Computed values

CdPd2Zn [Fm-3m, cubic] by HSEsol → mean atomic volume 15.2 A^3/atom
MnIrCoAl [P4222, tetragonal] by GAM (remark: doubtful: it includes the strain energy of another functional's geometry) → enthalpy of formation -0.42 eV atom⁻¹
Hf2Ir2Co2GaAl [P-4m2, tetragonal], -0.8% (001) biaxial strain by DFT (PBEsol) → a 4.304 Å, c-axis length 6.213 Å, ρ 13.79 g/cm³, mean NN distance 2.649 Å, shortest Ir–neighbor distance in the first coordination shell 2.643 Å, d_max from Ir to its first coordination shell 2.665 Å
Ga4B3As7 [R3m, rhombohedral], -1% (0001) biaxial strain by hybrid DFT (HSE06) → mean atomic volume 18.4 A^3/atom